| Formula | Space group | System | Theory | Remark | Result |
|---|---|---|---|---|---|
| tetragonal PdAu₂In | I4̄m2, no. 119 | - | r2SCAN-L | - | volume 17.9 Å³ per atom |
| AgAuCuPSe4 | I-4 | - | MS-PBEl | - | formation energy 0.01 eV per atom |
| CoS | F-43m | - | HSE06 | without LO-TO splitting | highest zone-center phonon 419 cm⁻¹ |
| triclinic YCuW₂O₈ | P1̄, no. 2 | - | SOGGA | - | calculated smallest direct gap 1.335 eV |
| orthorhombic TaIrPtNi | Pmmm, no. 47 | - | LDA | - | density of states within about 0.2 eV of the Fermi level 0.282 states/eV per atom; mean Fermi velocity 3.802 10⁵ m/s |
| trigonal HfMn₂S₆ | P3̄m1, no. 164 | - | r2SCAN+rVV10 | - | largest spin moment on one atom 3.244 μB |
| LiSb3O4Br2 | Amm2 | - | PBEsol | - | formation energy -1.38 eV per atom |
| Cs2CdS2 | Ibam | +1.6% biaxial strain in the (010) plane, other dimensions held | PBEsol | - | energy relative to the unstrained cell 2.624 meV/atom; mean in-plane stress, positive in tension 0.744 GPa |
| Rb2HgSe | Fm-3m | - | WC | - | formation energy -0.73 eV per atom |
| WV2C2 | R-3m | - | r2SCAN+SOC | - | volume 10.7 Å³ per atom |
| trigonal Eu₂O₂Se | P3̄m1, no. 164 | uniaxial strain ∥ [112̄0]: -3% | r2SCAN | - | lowest optical phonon at the zone centre (negative if imaginary) 97.88 cm⁻¹ |
| CaSr4Se3S2 | Cm | - | PET-OMat-S (machine-learned potential) | - | bulk modulus 45 GPa |